[B3LYP] SnTiSe₄O₁₂ in No. 2 (remark: doubtful: it includes the strain energy of another functional's geometry): energy of mixing from SnSe2O6 and TiSe2O6 in the P21/c structure = 1.234 meV/atom